Simulation summary

O4OsSc (#14)
functional: r²SCAN
atomic volume: 11.4 Å^3/atom

CaI4Mn (#12)
functional: r2SCAN+U+rVV10
atomic volume: 37.1 Å^3/atom